DFT results

With LDA, we obtain for In4Sb3P [No. 215] (under uniaxial strain of -1.5% in the [110] direction) an E(ε) − E(0) of 1.321 meV per atom and an applied uniaxial stress (σ > 0 for tension) of -0.956 GPa.
Calculations on TiZr2HfO8 [No. 121] ((110) plane strained biaxially by -2%) with MACE-MPA-0 (machine-learned potential) yield an E(ε) − E(0) of 2.506 meV per atom and a mean in-plane stress σ∥ (positive = tensile) of -2.278 GPa.
Calculations on clausthalite (lead selenide) ((001) plane strained biaxially by -1%) with PBE+rVV10L yield an E(ε) − E(0) of 2.717 meV per atom and a mean in-plane stress σ∥ (positive = tensile) of -1.463 GPa.
Calculations on infinite-layer CuCaO2 ((001) plane strained biaxially by +2.4%) with MACE-MPA-0 (machine-learned potential) yield an E(ε) − E(0) of 16.69 meV per atom and a mean in-plane stress σ∥ (positive = tensile) of 8.851 GPa.
Calculations on silica [No. 46] ((001) plane strained biaxially by +0.5%) with PBEsol yield an E(ε) − E(0) of 0.202 meV per atom and a mean in-plane stress σ∥ (positive = tensile) of 0.612 GPa.
With PBE, we obtain for Fe4GeSi3 [No. 146] (+2% biaxial strain in (0001), no Poisson relaxation) an E(ε) − E(0) of 13.10 meV per atom and a mean in-plane stress σ∥ (positive = tensile) of 8.911 GPa.
With PBE+D3(BJ), we obtain for TiMoS2Se2 [P3m1] (+0.5% uniaxial strain along [11-20]) an E(ε) − E(0) of 0.188 meV per atom and an applied uniaxial stress (σ > 0 for tension) of 0.743 GPa.
Calculations on NiCuSe2 [No. 156] (+2% biaxial strain in (0001), no Poisson relaxation) with PET-OMat-S (machine-learned potential) yield an E(ε) − E(0) of 8.454 meV per atom and a mean in-plane stress σ∥ (positive = tensile) of 3.442 GPa.
Calculations on LuYO3 [No. 194] (under uniaxial strain of -2.4% in the [0001] direction) with PBEsol yield an E(ε) − E(0) of 4.782 meV per atom and an applied uniaxial stress (σ > 0 for tension) of -4.189 GPa.
With PBE+D3(BJ), we obtain for In4Se3S [P3m1] (-2% biaxial strain in the (0001) plane) an E(ε) − E(0) of 5.954 meV per atom and a mean in-plane stress σ∥ (positive = tensile) of -1.692 GPa.
Calculations on SnZn2GeO6 [No. 146] (under uniaxial strain of -1.5% in the [0001] direction) with MACE-MPA-0+D3(BJ) (machine-learned potential) yield an E(ε) − E(0) of 1.562 meV per atom and an applied uniaxial stress (σ > 0 for tension) of -3.114 GPa.
With MACE-MPA-0 (machine-learned potential), we obtain for Ru2NbTi [No. 123] ((001) plane strained biaxially by +1%) an E(ε) − E(0) of 1.305 meV per atom and a mean in-plane stress σ∥ (positive = tensile) of 1.454 GPa.
With PBE, we obtain for MnP-type NiSi [Pnma] (+4.5% shear strain between [100] and [001]) an E(ε) − E(0) of 10.16 meV per atom and a shear stress σs of 5.880 GPa.
Calculations on TaPb2ScO6 [No. 25] ((001) plane strained biaxially by -1%) with CHGNet 0.3.0 (machine-learned potential) yield an E(ε) − E(0) of 2.040 meV per atom and a mean in-plane stress σ∥ (positive = tensile) of -2.350 GPa.
With PET-OMat-S (machine-learned potential), we obtain for NbLi7O6 [No. 146] ((0001) plane strained biaxially by -2%) an E(ε) − E(0) of 4.314 meV per atom and a mean in-plane stress σ∥ (positive = tensile) of -3.724 GPa.
With PET-OMAD-S+D3(BJ) (machine-learned potential), we obtain for Al2InYO6 [No. 155] ((0001) plane strained biaxially by -2%) an E(ε) − E(0) of 12.61 meV per atom and a mean in-plane stress σ∥ (positive = tensile) of -10.57 GPa.